Calculated properties

| Compound | Case | Method | Remark | Local density of states at the Fermi energy in cation plane 1 [per eV per cation] | Local density of states at the Fermi energy in cation plane 2 [per eV per cation] | Local density of states at the Fermi energy in cation plane 3 [per eV per cation] | Local density of states at the Fermi energy in cation plane 4 [per eV per cation] | Local density of states at the Fermi energy in cation plane 5 [per eV per cation] | Local density of states at the Fermi energy in cation plane 6 [per eV per cation] |
|---|---|---|---|---|---|---|---|---|---|
| a shorted capacitor of polar (Pca21) ZrO2 (111) between Ru(0001) electrodes | 6 cation planes thick, hcp Ru strained to fit the film, abrupt single-domain model, polarization counted from cubic fluorite, polarized from bottom to top, with one O vacancy just under cation plane 2 from the bottom (by its place in the cubic fluorite), on a site that is threefold in the bulk, one per 46 Å², neutral cell, planes counted from the interface that the polarization points away from | r2SCAN+rVV10 | not checked against measurements; the defect may be spread over several sites | 0.14 | 0.0064 | 0.00025 | 0.00035 | 0.0062 | 0.13 |
| short-circuited Pt(111)/wurtzite AlN(0001)/Pt(111) capacitor | 8 cation planes thick, fcc Pt strained to fit the film, abrupt single-domain model, with 1/3 N removed and 1/3 O added for each outermost cation at its top interface, polarized toward the top interface, planes counted from the interface that the polarization points away from | r2SCAN+rVV10 | not checked against measurements; an electrode reconstructed | 0.0060 | 0.0011 | 0.00011 | 1.4e-05 | 2.5e-05 | 0.00015 |